Simulation summary

Within EV93, a neutral Mn-on-Sc antisite in Sc2MnPt9 in P4/mmm (24-atom cell) is found to have a DOS within ~0.4 eV of E$_{F}$ of 0.723 states/eV per atom, a spin polarization near the Fermi level of 18.70 %, a net μ$_{spin}$ per cell of 12.53 Bohr magnetons and a largest single-site spin moment (m$_{max}$) of 3.838 Bohr magnetons.
lanthanum scandium aluminum oxide (La$_{3}$ScAl$_{4}$O$_{12}$) in Im-3m was studied in PBEsol, where its V/N equals 10.4 Å3/atom.